Computed values

- Ge3LaPt in I4mm: WC density of states within about 0.2 eV of the Fermi energy 0.270 states/eV per atom
- Y2ScCu3 in P4/mmm, (101) surface, 9.6 Å film: HSE06 density of states within about 0.2 eV of the Fermi energy 0.557 states/eV per atom
- NbRu2Zr(110) surface in Fm-3m, t_film = 9.0 Å: r2SCAN (remark: doubtful) density of states within about 0.2 eV of the Fermi energy 0.564 states/eV per atom
- Co4FeGe in C2/m: PBEsol density of states within about 0.2 eV of the Fermi energy 1.020 states/eV per atom, DOS spin polarization near EF -50.93 %, Hill shear modulus 82.13 GPa, E_Hill 218.9 GPa, highest spin moment of any atom 2.338 μB, Poisson's ratio (Voigt–Reuss–Hill average) 0.333
- AuRh2Y4, thin (10-11)-oriented layer, thickness ≈ 12 Å, indices referred to the ordered cell, Lu substituted for the outermost Y: r2SCAN density of states within about 0.2 eV of the Fermi energy 0.714 states/eV per atom
- Au6Cu5In, thin (001)-oriented layer, ~13 Å slab cut parallel to {110} of the cubic parent structure, with Ag occupying the outermost Au sites: r2SCAN density of states within about 0.2 eV of the Fermi energy 0.268 states/eV per atom
- GaLaPd2 in R-3m: HSE06 density of states within about 0.2 eV of the Fermi energy 0.434 states/eV per atom, mean Fermi speed 6.495 10⁵ m/s
- Fe3PtNi3 in I4mm, (100) surface, 3.8 Å film: PBEsol density of states within about 0.2 eV of the Fermi energy 1.201 states/eV per atom, DOS spin polarization near EF -65.55 %, highest spin moment of any atom 2.878 μB
- Ge2Rh2U(100) surface in P4/nmm, t_film = 4.1 Å: HSE03 (remark: not the ground state) density of states within about 0.2 eV of the Fermi energy 0.307 states/eV per atom, DOS spin polarization near EF 8.46 %, highest spin moment of any atom 1.939 μB
- AlCo3Zr2(10-10) surface in P6_3/mmc, t_film = 4.4 Å: PBEsol density of states within about 0.2 eV of the Fermi energy 1.254 states/eV per atom, DOS spin polarization near EF -23.32 %, highest spin moment of any atom 0.743 μB
- MgScZr, thin (100)-oriented layer, approximately 8 Å thick, with Cd on the outermost Mg sites: r2SCAN density of states within about 0.2 eV of the Fermi energy 0.892 states/eV per atom
- Ag4Sc in I4/m: r2SCAN density of states within about 0.2 eV of the Fermi energy 0.348 states/eV per atom